First-principles data

amorphous In-Ga oxide (In:Ga = 2:1), O atom (bonded to 2 In and 1 Ga; 3.71 Å from the defect) at interstitial H (charge +1; as a hydroxyl; nearest metals Ga at 2.4 Å, In at 2.7 Å, Ga at 2.8 Å, Ga at 3.0 Å and In at 3.2 Å) by HSE06 on r2SCAN geometries (remark: such values missed their lab check; a learned potential made the glass) → ¹⁷O quadrupole coupling constant (C_Q) 5.37 MHz
a shorted capacitor of polar (Pca21) Hf0.5Zr0.5O2 (001) between O-ended IrO2(100) electrodes, 8 cation planes thick, ordered alloy, rutile IrO2 strained to fit the film, abrupt single-domain model, polarization counted from cubic fluorite, planes counted from the interface that the polarization points away from by r2SCAN+rVV10 (remark: not checked against measurements; the film became distorted at an interface) → mean Bader charge per cation in cation plane 7 2.66 e, mean Bader charge per cation in cation plane 8 2.63 e
F at the coincidence interface of Mo(110) with Ru(0001), one solute atom per 1.05 nm², matched at 15:16 surface cells, rotated by 24.7°, Ru strained by 3% and 0.9% by r²SCAN (remark: not checked against measurements; an idealized interface, with no sites tried inside the Ru) → impurity segregation energy at the cleaved Ru surface with respect to a substitutional site in the Mo bulk (negative values favour segregation) -4.32 eV
SiF2(ads) on surface-fluorinated α-phase Al2O3(0001) with 15.3 bridging F per 100 Å², undissociated, 0.73 molecules/nm² by ωB97M-V//r2SCAN+rVV10 (remark: not checked against measurements) → E_ads (negative for stable adsorption) -0.24 eV
otherwise bare AlN(10-10), reaction C2H5* + H* → C2H6(g) (recombinative desorption) at two bonded surface atoms (Al-C2H5 and N-H), 1.23 nm² slab cell by transition-state theory on r2SCAN+rVV10 (remark: this method missed its lab check on barriers) → common logarithm of the reaction rate constant over the barrier (s⁻¹) at T = 1100 °C 6.9, common logarithm of the reaction rate constant over the barrier (s⁻¹) at T = 1350 °C 8.0, common logarithm of the reaction rate constant over the barrier (s⁻¹) at T = 1600 °C 8.7
gas-phase electron–SBr2 collision process yielding the SBr⁺ fragment ion, a neutral Br atom and 2 free electrons by ωB97M-V//ωB97X-D3(BJ) (remark: not checked against measurements) → minimum energy thermochemically required for the reaction at 0 K 11.40 eV
zinc-blende AlAs (F-43m), vacancy of Al, in its lowest form at each charge by HSE06 (remark: the spin is unsure; not checked against measurements) → formation energy relative to the unstrained crystal at -1.5% hydrostatic volume strain, defect charge 0 -48 meV, formation energy relative to the unstrained crystal at +1.5% hydrostatic volume strain, defect charge 0 25 meV, change in defect formation energy at -2% biaxial strain in the (001) plane, most favorable orientation, charge state 0 -106 meV, change in defect formation energy at +2% biaxial strain in the (001) plane, most favorable orientation, charge state 0 0 meV, formation energy at -1% strain under [110] uniaxial stress relative to the unstrained crystal, charge state 0, energetically most favourable orientation -20 meV, formation energy at +1% strain under [110] uniaxial stress relative to the unstrained crystal, charge state 0, energetically most favourable orientation 6 meV
HBr adsorbed at the Al-terminated γ-TiAl(110) surface by rev-vdW-DF2 (remark: this method missed its lab check) → adsorption energy (negative values indicate binding) -0.29 eV
gas-phase reaction RhF2 → RhF + F by a collision-limit estimate on CCSD(T)//PBE0-D3(BJ) (remark: not checked against measurements; spin-orbit coupling is treated only roughly; the program warned about an electronic state) → common logarithm of an upper bound on the high-pressure-limit rate constant in s⁻¹ at 200 °C -28.7, common logarithm of an upper bound on the high-pressure-limit rate constant in s⁻¹ at 300 °C -20.8, common logarithm of an upper bound on the high-pressure-limit rate constant in s⁻¹ at 400 °C -15.2
tellurium-I, substitutional Sb, μi = μi(pure element) for every species by r2SCAN+rVV10 with HSE06 band edges (remark: an unsure finite-size correction; not checked against measurements) → energy of defect formation with the Fermi level at the gap centre 0.14 eV, defect charge state q (EF at midgap) -1 e
aqueous oxidation of the Si-H bond of Si(SiH3)3-H (a cluster model of silicon) by H2O2 with HCl, +3 explicit H2O, [preassociated etchant] = 1 M, one-step oxidation by ωB97M-V/C-PCM//B3LYP-D4 (remark: this method missed its lab check; probably too high, as this functional overestimates saddles with a long O-O bond) → Gibbs free energy barrier at 25 °C (largest rise from the reactants or any preceding minimum) 138.7 kJ mol⁻¹, log10 k (Eyring, per bond, k in s⁻¹, 25 °C, 1 M preassociated etchant) -11.5
Si(OEt)4 adsorbed on Ge(100)-(2×1), with one H on each dimer atom, undissociated, 0.78 molecules/nm² by r2SCAN+rVV10 → slab deformation energy 0.00 eV, ΔE_def of the adsorbate 0.03 eV, interaction energy between the distorted adsorbate and distorted surface -0.58 eV, nonlocal dispersion component of E_ads -0.45 eV
amorphous Si3N4 surface with 4.3 NH2 and 4.3 NH groups per nm², surface N atom (bonded to 2 Si, and to Si of the adsorbate; 1.0 Å below the adsorbate-free surface's top heavy atom) beside the adsorbed product of the step N-H* + SiMe3(NMe2) → N-SiMe3* + HNMe2, adsorbate coverage of 0.86 per nm² by r2SCAN on r2SCAN+rVV10 geometries (remark: one small patch, and a learned potential made the glass; the surface is metastable, as it has a lower form; the product may have lower forms) → Bader effective charge of nitrogen in the ground state -2.31 e, q_Bader(N) with the core hole (hole charge included) -1.73 e
surface reaction Cu(CH3N(CH3)CH2C(CH3)O)_ads → Cu_ads + CH3N(CH3)CH2C(CH3)O_ads on Cu(111) by harmonic transition-state theory on optB88-vdW//rev-vdW-DF2 (remark: the same calculation in rev-vdW-DF2 missed its lab check on barriers; DFT didn't follow the whole path) → log10 of the forward rate coefficient in s⁻¹ at 200 °C 5.8, log10 of the forward rate coefficient in s⁻¹ at 300 °C 7.1, log10 of the forward rate coefficient in s⁻¹ at 400 °C 8.0, log10 of the backward rate constant in site⁻¹ s⁻¹ at 300 °C and unit coverages 12.3
the gas-phase reaction CH3NCHC(CH2)OH → CH3NCHCCH + H2O by r2SCAN+rVV10//PBE0-D3(BJ) (remark: not checked against measurements) → reaction enthalpy at 298 K 177.2 kJ mol⁻¹
amorphous indium gallium zinc oxide with an atomic ratio of In:Ga:Zn = 3:1:2, O atom (neighbours Zn at 1.94 Å (which has 5 O), In at 2.00 Å (5 O), In at 2.08 Å (5 O); 3.76 Å from the defect) at interstitial H (charge -1; as H on metal; nearest metals In at 1.7 Å, Zn at 2.4 Å, Zn at 2.4 Å, Zn at 2.5 Å and In at 2.8 Å) by LAK ΔSCF on r2SCAN geometries (remark: not checked against measurements; a learned potential made the glass; usually not the lowest form at this charge; without the cell's charged background, about 0.2 eV higher per unit of positive charge) → XPS chemical shift ΔEb of the O 1s level relative to its mean in the defect-free film -0.85 eV